Simulation summary

fluorinated monoclinic HfO2(-111), with 18.3 F per nm², one impact of a neutral 5 eV O atom, incident along the normal, on a line that passes 1.14 Å from F 1.0 Å above the top and 1.30 Å from Hf 0.5 Å below the top, slab at 0 K | PBEsol molecular dynamics (remark: not checked against measurements; one trajectory, not a mean) | relaxed depth of the O that stays (below the host's highest atom, negative above it) -1.0 Å | number of the slab's bonds left broken (between the atoms that remain, after relaxing) 2 | number of new bonds in the slab (between the atoms that remain, after relaxing) 0.00